the bcc Mo(110) / I4/mmm Pt2Si(112) junction (bottom-to-top order, 6:2 surface-cell match, maximum strain 2.9%, 16° twist between close-packed rows of successive crystals) was studied in RPBE (remark: the same calculation in r2SCAN missed its lab check; an idealized interface), where its work of adhesion of Pt2Si on Mo equals 2.99 J m⁻².
Within RPBE, the two-terminal structure with fcc Rh(111) leads joined by a bcc W(110) film of 7 atomic layers (written from the bottom layer up, lattice-matched with 6:5:6 surface cells, strains up to 2.6%, close-packed rows misoriented by 19° at the lower interface and 19° at the upper, upper lead a twin of the lower) (remark: the same calculation in r2SCAN missed its lab check; an idealized interface) is found to have a work of adhesion between the tungsten and the upper rhodium of 4.49 J m⁻².